Simulation summary

initially bare Mo(100), after adsorbing 7.6 Cl per nm², reaction Cl(g) → Cl(surface), 0.79 nm² cell; r²SCAN+rVV10 (remark: this method missed its lab check; r2SCAN+rVV10's magnetism here may be an artefact); average reaction energy from zero to this coverage -4.59 eV
initially bare α-Al2O3(0001), after adsorbing 0.7 HF per nm², reaction HF(g) → HF(surface, split or whole), 1.37 nm² cell; rev-vdW-DF2//r²SCAN+rVV10 (remark: not checked against measurements); average reaction energy from zero to this coverage -2.28 eV